DFT results

formula, symmetry, system, functional, result
CeFe2H6, "P6/mmm, No. 191", -, DFT-r2SCAN, magnetic moment per atom 0.00 μB/atom
Gd2LiO6Os, "P2_1/c, No. 14", -, DFT-r2SCAN, electric field gradient (EFG) V_zz at osmium nuclei 3.01 ×10²¹ V/m²; asymmetry parameter η of the Os EFG tensor 0.58; magnitude of the Os quadrupole coupling constant 62.5 MHz; max. NQR freq. (Os) 33.0 MHz
IrRhV2, "Cmmm, No. 65", -, r2SCAN+SOC, magnetocrystalline anisotropy K 0.080 MJ/m³; E_MAE 0.027 meV per magnetic atom
Pt3Zr7, "P6_3mc, No. 186", -, DFT-r2SCAN, electric field gradient (EFG) V_zz at platinum nuclei 40.4 ×10²¹ V/m²; asymmetry parameter η of the Pt EFG tensor 0.10
Mn4ScTa, "R3m, No. 160", -, DFT-r2SCAN, 11 component of the elastic stiffness tensor in Voigt notation 209 GPa; 12 component of the elastic stiffness tensor in Voigt notation 5.0 GPa; 13 component of the elastic stiffness tensor in Voigt notation 22.1 GPa
AuTa5W4, "P4/mmm, No. 123", Mössbauer signal from 197Au nuclei, DFT-r2SCAN, quadrupolar splitting for Au -1.11 mm/s; electric field gradient (EFG) V_zz at gold nuclei -10.4 ×10²¹ V/m²; asymmetry parameter η of the Au EFG tensor 0.00
Ba2IrNSn, "P4/mmm, No. 123", -, r2SCAN+rVV10, magnitude of the Ir quadrupole coupling constant 1239 MHz; max. NQR freq. (Ir) 619 MHz
Au6ScSi2, "P4/mmm, No. 123", -, DFT-r2SCAN, electric field gradient (EFG) V_zz at silicon nuclei -0.73 ×10²¹ V/m²